formula, space group, functional, rms vibrational amplitude of Eu in the a direction at 298 K [Å], rms displacement of Eu along the b axis at 298 K [Å], rms displacement of Eu along c at 298 K [Å], rms vibrational amplitude of Sb in the a direction at 298 K [Å], rms displacement of Sb along the b axis at 298 K [Å], rms displacement of Sb along c at 298 K [Å]
EuSbO4, P21/c, r2SCAN meta-GGA, 0.077, 0.062, 0.060, 0.056, 0.054, 0.052